DFT results

| Formula | Symmetry | Case | Method | Remark | Workfunction [eV] | experiment |
|---|---|---|---|---|---|---|
| CoSi2 | Fm-3m | (111) surface, outer planes as cut: Si/Si/Co/Si at depths of 0.0/1.5/2.3/3.1 Å | RPBE//rev-vdW-DF2 | not checked against measurements | 5.39 | CoSi2 (Fm-3m): work function 4.4 eV |
| RuAl | Pm-3m | (210) surface, unreconstructed, vicinal to (110), second lowest-energy edge termination in PBEsol at midway chemical potentials, whose least coordinated atom is Ru with 8 neighbours, with 0.5 fewer Al atoms per period than the crystal and its terraces would have | r²SCAN+rVV10 on rescaled PBEsol geometries | not checked against measurements; run without spin, though a magnetic state lies lower | 4.52 | - |